Calculations on ThCu<sub>2</sub>Pb<sub>2</sub> (P4/nmm) with optB88-vdW yield a density of states within about 0.2 eV of the Fermi energy of 0.339 states/eV per atom.